Calculated properties

HSE06 hybrid DFT predicts that C on Si's site near the interface of SiO2 on 4H-SiC(11-20) (2.1 Å into the amorphous SiO2 from interface 2, at a site bonded to 4 O) (remark: one site in one model; shallow levels aren't counted; includes a wider rearrangement of the stack; its rebonding leaves an atom further out short of a bond; involves a charge that breaks a bond of the interface's own; its depth differs with its charge) has a stable charge with the Fermi level at the VBM of 4H-SiC of 2 e and a stable charge with the Fermi level at the CBM of 4H-SiC of -2 e.